Simulation summary

At the AM05 level, Sr2CuPd3P4 (P-4m2) shows a density of states within about 0.2 eV of the Fermi energy of 0.374 states/eV per atom.
At the DFT-PBEsol level, SrHg4Ge3 (P4/mmm) shows a density of states within about 0.2 eV of the Fermi energy of 0.283 states/eV per atom, a Voigt–Reuss–Hill shear modulus of 9.25 GPa, an E_Hill of 26.30 GPa, a second-order elastic constant C11 of 62.18 GPa, a second-order elastic constant C12 of 57.42 GPa and a second-order elastic constant C13 of 45.94 GPa.
At the DFT-r2SCAN level, Al5NAs2Bi2 (R3m) shows a density of states within about 0.2 eV of the Fermi energy of 0.151 states/eV per atom.
At the DFT (LDA) level, Zr3NO (R-3) (+2.25% shear strain between [1-100] and [0001]) shows a density of states within about 0.2 eV of the Fermi energy of 0.496 states/eV per atom.
At the r²SCAN+SOC level, Zr4Ti2MoBi (Amm2) shows a density of states within about 0.2 eV of the Fermi energy of 0.755 states/eV per atom.
At the PBEsol+SOC level, YFeB (P4/nmm) (+3% biaxial strain in the (001) plane, other dimensions held) shows a density of states within about 0.2 eV of the Fermi energy of 1.045 states/eV per atom and a largest local magnetic moment (spin contribution) of 0.009 Bohr magnetons.
According to DFT-PBEsol, LaCoGe (P4/nmm) (-1.5% biaxial strain in the (001) plane) has a density of states within about 0.2 eV of the Fermi energy of 0.571 states/eV per atom, a spin polarization near EF of 37.66 %, a largest local magnetic moment (spin contribution) of 0.380 Bohr magnetons, a magnetocrystalline anisotropy per atom (positive favours an easy axis over an easy plane) of -0.017 meV atom⁻¹, a K_MCA (> 0 for an easy axis) of -0.137 MJ/m³ and an orbital part of the moment on the most strongly magnetic element of 0.016 Bohr magnetons.
At the optB88-vdW level, Hg3PdGa2Al3 (P-62m) (remark: doubtful) shows a density of states within about 0.2 eV of the Fermi energy of 0.437 states/eV per atom.
According to revTPSS, NiRhPdGa (F-43m) has a density of states within about 0.2 eV of the Fermi energy of 1.008 states/eV per atom, a Fermi velocity averaged over the Fermi surface of 1.883 10⁵ m/s, a spin polarization near EF of -74.06 % and a largest local magnetic moment (spin contribution) of 0.694 Bohr magnetons.
At the optB88-vdW level, Ta2W2Co (I4/mmm) (on the lattice of Ta2W2Ru) shows a density of states within about 0.2 eV of the Fermi energy of 0.924 states/eV per atom, a spin polarization near EF of 17.77 % and a largest local magnetic moment (spin contribution) of 0.962 Bohr magnetons.
At the rSCAN level, TiAg2Al4 (R-3m) shows a density of states within about 0.2 eV of the Fermi energy of 0.361 states/eV per atom.
According to optB88-vdW, Ta2Ir5Co (Amm2) has a density of states within about 0.2 eV of the Fermi energy of 0.481 states/eV per atom.
At the HISS level, Nb4Ru5Ag (C2/m) shows a density of states within about 0.2 eV of the Fermi energy of 0.349 states/eV per atom.
At the LDA (VWN) level, CoSn2 (I4/mcm) (-2.25% uniaxial strain along [001]) shows a density of states within about 0.2 eV of the Fermi energy of 0.483 states/eV per atom.
At the r²SCAN+rVV10 level, YSc2InN (P4/mmm) (-1.5% biaxial strain in the (100) plane) shows a density of states within about 0.2 eV of the Fermi energy of 0.458 states/eV per atom.
At the DFT-r2SCAN level, Mn2SiGe (P21) shows a density of states within about 0.2 eV of the Fermi energy of 0.355 states/eV per atom, a spin polarization near EF of -30.08 % and a largest local magnetic moment (spin contribution) of 2.430 Bohr magnetons.
At the optB88-vdW level, MnPtZn2 (P4/mmm) (at 2.5 GPa) shows a density of states within about 0.2 eV of the Fermi energy of 0.589 states/eV per atom, a Fermi velocity averaged over the Fermi surface of 4.788 10⁵ m/s, a spin polarization near EF of -49.25 % and a largest local magnetic moment (spin contribution) of 3.320 Bohr magnetons.
At the DFT (LDA) level, Sn2PSe2 (R-3m) shows a density of states within about 0.2 eV of the Fermi energy of 0.258 states/eV per atom.
According to DFT-PBEsol, BaAl2SnO6 (P4/mmm) (at 4 GPa) has a density of states within about 0.2 eV of the Fermi energy of 0.193 states/eV per atom.
At the LDA (VWN) level, C15 ScNi2 (at 10 GPa) shows a density of states within about 0.2 eV of the Fermi energy of 0.664 states/eV per atom.
At the DFT-PBEsol level, MnCo2B4 (Immm) shows a density of states within about 0.2 eV of the Fermi energy of 0.401 states/eV per atom, a spin polarization near EF of 41.70 %, a Voigt–Reuss–Hill shear modulus of 166.1 GPa, an E_Hill of 422.6 GPa, a largest local magnetic moment (spin contribution) of 1.449 Bohr magnetons and a νH of 0.273.
According to TM, ScGe2 (Cmcm) (-0.8% biaxial strain in the (001) plane) has a density of states within about 0.2 eV of the Fermi energy of 0.383 states/eV per atom.
According to DFT-PBEsol, CoNiGe2Si2 (R3m) (at 5 GPa) has a density of states within about 0.2 eV of the Fermi energy of 0.200 states/eV per atom.
According to SOGGA, Zr3FeCu (Fmmm) has a density of states within about 0.2 eV of the Fermi energy of 1.023 states/eV per atom.